[r2SCAN+rVV10] α-cristobalite SiO2(101) with 4.9 single silanols per nm², band of the wag of SiH2 bonded to I and O (mixed with the bend of OH bonded to Si; one mode per cell) at the reacting site before the step O-SiH2I* + H2O → O-SiH2(OH)* + HI (earlier: SiH2I2 binds at O-H and loses I as HI), 1.6 nm² cell: relative weight of the specified vibration in the band = 64 %
[LAK on r2SCAN+rVV10 geometries] 2H-MoSe2 (P63/mmc) with Ta on 2% of the Mo sites (3.2×10²⁰ cm⁻³), bulk layered crystal, periodic array of neutral dopants, at the undoped r2SCAN+rVV10 lattice, no spin-orbit coupling (remark: the same calculation in HSE06 missed its lab check): c-axis optical mass m*_opt (undoped host, rigid bands, same hole concentration) = 1.14 m_e, optical effective mass perpendicular to the c axis of the undoped host in the rigid-band approximation at the same hole concentration = 0.869 m_e